First-principles data

Crystal & Symmetry & System & Method & Result \\
\hline
InAlO$_{3}$ & R3m & under biaxial strain of -3.6% in the (11$\bar{2}$0) plane & r²SCAN & volume 10.5 Å³ per atom \\
HfGaAl$_{2}$ & P4/mmm & - & r²SCAN & resistivity times mean free path, ρλ (along c) 8.911 10⁻¹⁶ Ω m² \\
SnGe$_{4}$SiN$_{8}$ & R3m & - & PET-OMat-S (machine-learned potential) & volume 10.5 Å³ per atom \\
SrCa$_{2}$Sb$_{2}$ & P$\bar{3}$m1 & - & PET-OMAD-S (machine-learned potential) & bulk modulus 31 GPa \\